Hf₃Ti₃GeSi₂ (P6̄2m)
functional: DFT (PBEsol)
density of states within about 0.2 eV of the Fermi level: 0.542 states/eV per atom
shear modulus (Hill average): 92.21 GPa
Young's modulus (Hill average): 229.9 GPa
elastic constant C11: 276.5 GPa
elastic constant C12: 81.53 GPa
elastic constant C13: 110.4 GPa

Sr₅Ca₂ (C2/c), (001) facet, 10.6 Å thick
functional: WC
density of states within about 0.2 eV of the Fermi level: 1.179 states/eV per atom

L10 FeNi (P4/mmm), (110) surface, 8.7 Å film
functional: DFT (LDA)
density of states within about 0.2 eV of the Fermi level: 0.904 states/eV per atom
spin polarisation near the Fermi level: -57.07 %
largest spin moment on one atom: 2.852 μB

FeCoPI (Pmm2), nanosheet, layer count 2
functional: DFT (LDA)
density of states within about 0.2 eV of the Fermi level: 0.605 states/eV per atom

Y₄RuPt₃ (P4/mmm), (110) facet, 9.7 Å thick
functional: optPBE-vdW
remark: doubtful
density of states within about 0.2 eV of the Fermi level: 0.603 states/eV per atom

Mg4NiCu2 (R-3m)
functional: DFT (PBEsol)
density of states within about 0.2 eV of the Fermi level: 0.415 states/eV per atom
shear modulus (Hill average): 27.32 GPa
Young's modulus (Hill average): 72.03 GPa
elastic constant C11: 106.1 GPa
elastic constant C12: 59.37 GPa
elastic constant C13: 41.90 GPa

RhPdZnAl (P4mm), (110) facet, 10.7 Å thick
functional: HSE12s
density of states within about 0.2 eV of the Fermi level: 0.290 states/eV per atom

ScAlGe (C2/m)
functional: DFT (PBEsol)
density of states within about 0.2 eV of the Fermi level: 0.402 states/eV per atom
shear modulus (Hill average): 52.23 GPa
Young's modulus (Hill average): 131.5 GPa
Poisson's ratio (Hill average): 0.259
longitudinal speed of sound in a polycrystal: 5.960 km/s
transverse speed of sound in a polycrystal: 3.401 km/s

TaNb₂W₂Mo, (100) slab, roughly 10 angstroms thick, using the ordered phase's crystallographic axes, outermost molybdenum atoms replaced by titanium
functional: DFT (PBEsol)
density of states within about 0.2 eV of the Fermi level: 1.228 states/eV per atom

BaCuZn₂ (R3̄m), (112̄0) facet, 6.4 Å thick
functional: r2SCAN+SOC
density of states within about 0.2 eV of the Fermi level: 0.682 states/eV per atom

DyCuSn (P63mc)
functional: hybrid DFT (HSE06)
density of states within about 0.2 eV of the Fermi level: 0.116 states/eV per atom
spin polarisation near the Fermi level: 39.08 %
largest spin moment on one atom: 5.051 μB

Ti2RuNiGe2 (Pmn21), (110) surface, 9.7 Å film
functional: hybrid DFT (HSE06)
density of states within about 0.2 eV of the Fermi level: 0.398 states/eV per atom